Computed values

crystal  symmetry  theory  E$_{f}$ [eV per atom]
LiLuO$_{2}$  R$\bar{3}$m  DFT-HSE06  -2.94